First-principles data

r2SCAN predicts that an O atom (bonded to 2 In and 2 Ga; 3.98 Å from the defect) at interstitial H (charge -1; as a hydroxyl; nearest metals In at 2.7 Å, In at 2.7 Å, In at 2.9 Å, In at 3.0 Å and Ga at 3.0 Å) in amorphous In-Ga-Zn oxide (In:Ga:Zn = 3:1:1) (remark: not checked against measurements; a learned potential made the glass; metals trap two of the electrons, and in HSE06 such forms are almost never as stable as charge +1; without the cell's charged background, about 0.2 eV higher per unit of positive charge; with the core hole its sign may differ) has an initial-state contribution to the O 1s binding energy shift from the average over O atoms in the defect-free film of 0.24 eV and an initial-state chemical shift of the O 1s XPS binding energy from the same atom's defect-free value of 0.28 eV.

r²SCAN+rVV10 predicts that the etch step (*Si)CF3 → *SiF + CF2(g) (CF2 leaving; once the site has reacted with 2 F2; C in place of the reacting Si atom) on F-Si(100) surface (2×1, 1 F on each dimer atom) (1.18 nm² surface cell) (remark: other bonds change too; the saddle covers only part of the step) has a zero-point correction to the activation barrier of -0.05 eV.

r2SCAN predicts that an O atom (bonded to 1 In and 3 Zn; 3.38 Å from the defect) at interstitial H (charge +1; as a hydroxyl; nearest metals Zn at 2.5 Å, Zn at 2.6 Å, In at 2.7 Å, In at 3.0 Å and Zn at 3.3 Å) in amorphous multicomponent oxide with In, Ga and Zn cations in a mole ratio of 5:1:6 (remark: not checked against measurements; a learned potential made the glass; without the cell's charged background, about 0.2 eV higher per unit of positive charge; with the core hole its sign may differ) has an initial-state contribution to the O 1s binding energy shift from the average over O atoms in the defect-free film of 0.00 eV and an initial-state chemical shift of the O 1s XPS binding energy from the same atom's defect-free value of -0.09 eV.

rev-vdW-DF2 predicts that WCl5 on unpassivated RuAl(110) (associative (non-dissociative) adsorption at 1.00 nm⁻²) (remark: the same calculation in r2SCAN+rVV10 missed its lab check; at best metastable, as a reacted form is lower in r2SCAN+rVV10) has an adsorption energy, negative when adsorption is favourable of -4.06 eV.